According to MS2, monoclinic ordered Sn0.5Si0.5O2 in C2 (+3% strain along [001], no Poisson relaxation) (remark: doubtful) has a hole mass (harmonic mean over directions) of 6.345 m_e.

According to PBEsol, tetragonal ZnBa2N2 in I4/mmm ((100)-plane biaxial strain: -3%) (remark: doubtful) has a shortest distance from Ba to its first shell of neighbours of 2.512 Å.

Measurements on CrSe2 (P-3m1) find a = 3.399, c = 5.915 Å (octahedral coordination). At the rVV10 level, 1T-CrSe2 shows a lattice constant a of 3.555 Å, a lattice constant c of 5.719 Å, a density of 5.569 g/cm³ and a mean distance to the nearest neighbour of 2.514 Å.

At the AM05 level, trigonal PdCoFe in P3m1 (+1% [0001] uniaxial strain) shows a magnetic moment of 1.56 μB/atom.

According to revPBE, trigonal ordered Sc0.5Al0.5N in P3m1 has a formation energy of -1.53 eV/atom.

At the PET-OMAD-S (machine-learned potential) level, TaNbW2 in C2/c shows a shear modulus (Hill average) of 66.55 GPa, a Young's modulus (Hill average) of 181.7 GPa, a highest zone-centre vibration of the computed cell of 256.9 cm⁻¹ and an energy relative to the C2/m order with 44% unlike pairs of 0.122 meV/atom.

According to r2SCAN, tetragonal ReCoSr2O6 in I4/m (remark: not the ground state; doubtful) has a magnetic moment of 0.20 μB/atom.

According to PBEsol, MoSi2-type Au2Al in I4/mmm (remark: without LO-TO splitting) has a highest zone-center phonon of 200 cm-1.

According to PBEsol, berlinite (AlPO4) in P3121 (+3% uniaxial strain along [11-20], other dimensions held) has a mean distance to the nearest neighbour of 1.570 Å, a shortest distance from O to its first shell of neighbours of 1.534 Å and a longest distance from O to its first shell of neighbours of 1.536 Å.

Experiment gives ZrO2 (cubic fluorite, Fm-3m) at ambient pressure a band gap of 5.8 eV (indirect). According to GW (G0W0@PBEsol), cubic ZrO2 in Fm-3m (at p = 6 GPa) has a calculated band gap of 4.91 eV.

According to r2SCAN, K2MnS2 in Ibam (on the lattice of Rb2MnS2) has a mean distance to the nearest neighbour of 2.825 Å and a mean distance from the K site to its 10 nearest neighbours of 3.564 Å.

At the PBE+U level, γ-HMnO2 (at p = 4 GPa) shows an electron effective mass of 1.56 m_e.

At the MS2 level, rhombohedral Ga2CS in R3m (-1% [0001] uniaxial strain) shows an electron effective mass of 0.32 m_e.

At the EAM (force field) level, monoclinic Ni2Co5Fe7 in P2/m (+2% [001] uniaxial strain) shows an energy relative to the unstrained cell of 1.034 meV/atom and a uniaxial stress, positive in tension of 1.467 GPa.

According to PBE+D3(BJ), hexagonal MoSSe in P-6m2 ((0001)-plane biaxial strain: -2.4%) (remark: doubtful) has a mean electronic relative permittivity of 13.84.

According to PW91, KTlCl2 in P-3m1 (on the lattice of KTlBr2) has an electron effective mass of 0.48 m_e.

According to PBE+D3(BJ), monoclinic WCl2Br2 in Cm (at p = 3 GPa) has a volume of 22.7 Å³/atom.

According to PBEsol, Mn3RhN in Pm-3m (at 3 GPa) has a calculated band gap of 0.00 eV.

At the PBE level, a sheet of GeSSe (on the lattice of SnSSe) (remark: without LO-TO splitting) shows a highest zone-center phonon of 314 cm-1.

According to WC, tetragonal MnSe in I-4m2 has a largest spin moment on one atom of 4.070 μB.

At the PBE level, HfSnSi2O8 in I-4m2 (+1% biaxial strain in the (110) plane) shows a volume of 11.2 Å³/atom.

At the PET-OMat-S (machine-learned potential) level, D022 Al3Ti (-2.4% strain along [110], no Poisson relaxation) shows a lowest optical phonon at the zone centre (negative if imaginary) of 205.3 cm⁻¹.

According to PBE, monoclinic Mo2WHfN4 in P2/m has a lattice constant a of 4.992 Å, a lattice constant b of 2.926 Å, a lattice constant c of 5.776 Å, a density of 12.01 g/cm³, a mean distance to the nearest neighbour of 2.193 Å and a β of the conventional cell of 90.17 °.

At the PBE level, trigonal Fe2NaO3 in P-3m1 (+1.5% strain along [1-100], no Poisson relaxation) (remark: not the ground state) shows a mean distance to the nearest neighbour of 2.140 Å, a shortest distance from Na to its first shell of neighbours of 2.415 Å and a longest distance from Na to its first shell of neighbours of 2.422 Å.